DFT results

Formula	Space group	Case	Method	Ionisation energy [eV]
PbGeO4(111) surface	Pbcn	-	r²SCAN	7.5
Nb2YK2CsO8(0001) surface	P-3	-	r²SCAN	6.2
Y3CuGeS7	P63	(10-10) surface	r²SCAN	5.8